Simulation summary

With r2SCAN, we obtain for an O atom (bonded to 1 In and 3 Zn; 3.59 Å from the defect) at interstitial H (charge -1; as a hydroxyl; nearest metals Zn at 2.5 Å, Zn at 2.5 Å, Zn at 2.7 Å, Zn at 3.2 Å and Zn at 3.6 Å) in amorphous InGaZnO4 with a low mass density of 5.53 g cm⁻³ (remark: such values missed their lab check; a learned potential made the glass; it may ionize in a larger cell; metals trap two of the electrons, and in HSE06 such forms are almost never as stable as charge +1; includes a lasting rearrangement of the glass) an oxygen-17 quadrupolar coupling C_Q of -1.22 MHz and a quadrupolar asymmetry parameter ηQ of 0.19.